| compound | symmetry | theory | E_surf [J/m^2] |
|---|---|---|---|
| (001) orthorhombic V20BeSi4C7 surface | Cmm2 | r2SCAN meta-GGA | 2.94 |
| (21-30) trigonal InSnS3 surface | P-31m | r2SCAN+rVV10 | 0.33 |